DFT results

According to PBE0-D3(BJ)//ωB97X-D3(BJ), the gas-phase dissociation InCl3(OMe2) → InCl2(OMe2) + Cl (remark: not checked against measurements) has a BDE at 0 K of 3.89 eV.
At the DD-r²SCAN level, fluorine at an interstitial site next to fluorine replacing carbon in 4H-carborundum (lowest-energy configuration for each charge state) (remark: not checked against measurements) shows a V_rel (q = 0) of 11.7 Å3, a biaxial strain coefficient of the formation energy, (001) plane, tensile strain positive, charge state q = 0 of -300 meV/%, a lowest slope of formation energy vs. tensile strain among defect orientations, uniaxial stress along [100], charge 0 of -127 meV/% and a maximum ∂E_form/∂ε over orientations, uniaxial tension along [100] with lateral relaxation, charge state 0 of -106 meV/%.